{"compound": "monoclinic HfO2(010) between TiN(001) electrodes with 7.5 more O per nm²", "system": "Hf atom (bonded to 6 O at 2.06 to 2.19 Å; 2.5 Å from the defect's centre; 3.0 Å into the monoclinic HfO2(010) from the electrode's outer plane) at C on O's site (1.0 Å outside the electrode's outer plane) in a stack", "method": "r²SCAN ΔSCF", "remark": "atoms' shifts narrowly missed their lab check; one small model of the interface; includes a wider rearrangement of the stack; atoms move off their sites; the oxide's binding energies are probably too high", "Hf 4f chemical shift with respect to HfF₄ vapour (solid's binding energy from the Fermi level, vapour's from the vacuum level) [eV]": -8.87}